{"compound": "MgAgCl3", "space_group": "P-31m", "system": "-1.2% biaxial strain in the (11-20) plane", "method": "HSEsol", "calculated smallest direct gap [eV]": 4.545}
{"compound": "orthorhombic SeO₂", "space_group": "#19", "method": "r2SCAN", "remark": "doubtful: two programs disagree under PBEsol", "lattice constant b [Å]": 5.196}
{"compound": "tetragonal RbGaF₄", "space_group": "#123", "method": "DD-RSH-CAM", "calculated band gap [eV]": 12.06}
{"compound": "tetragonal TaVIr₆Al₄", "space_group": "#139", "system": "uniaxial strain ∥ [001]: +1.2%", "method": "LDA", "density of states within about 0.4 eV of the Fermi level [states/eV per atom]": 0.377}
{"compound": "rhombohedral CsPbSb", "space_group": "#160", "method": "PET-OMat-S (machine-learned potential)", "elastic constant C44 [GPa]": 9.00, "Poisson's ratio (Hill average)": 0.308, "longitudinal speed of sound in a polycrystal [km/s]": 2.200, "transverse speed of sound in a polycrystal [km/s]": 1.158, "elastic Debye temperature [K]": 108.2}
{"compound": "monoclinic Sr₂Bi₂O₂S₃", "space_group": "#12", "method": "r2SCAN", "lattice constant a [Å]": 13.14, "lattice constant b [Å]": 3.981, "lattice constant c [Å]": 9.512, "density [g/cm³]": 5.819, "mean distance to the nearest neighbour [Å]": 2.403, "β of the conventional cell [°]": 124.2}
{"compound": "Mg2ZnO3", "space_group": "P-6m2", "system": "+2% biaxial strain in the (0001) plane", "method": "M06", "calculated smallest direct gap [eV]": 4.917}
{"compound": "tetragonal Ag₂Bi₂O₂SSe", "space_group": "#99", "method": "vdW-DF2", "volume [Å³/atom]": 20.8}